First-principles data

Zr3PtPd2Zn3 in P-62m, hexagonal was studied in PBEsol, where its E_f equals -0.64 eV per atom.
Tl2PdClBr3 in Amm2, orthorhombic was studied in r²SCAN+SOC (remark: doubtful: it includes the strain energy of another functional's geometry), where its E_f equals -0.85 eV per atom.
Within LDA, a nanosheet of Mg2Al2S3Te2 in P-3m1, trigonal (1L) is found to have an E_f of -1.03 eV per atom.
Within MACE-MPA-0 (machine-learned potential), Sr3CaZn2 in P4mm, tetragonal is found to have an E_f of -0.14 eV per atom.
Within OFR2, YGaGe in P3m1, trigonal (remark: doubtful: it includes the strain energy of another functional's geometry) is found to have an E_f of -0.71 eV per atom.
Hg4STe3 in P-4m2, tetragonal was studied in SOGGA, where its E_f equals -0.11 eV per atom.
Within PET-OMat-S (machine-learned potential), Eu4Zn7CuGa8 in I-42m, tetragonal (remark: not the ground state) is found to have an E_f of -0.39 eV per atom.
LaRhGe in C2/m, monoclinic was studied in PET-OMat-S (machine-learned potential), where its E_f equals -0.87 eV per atom.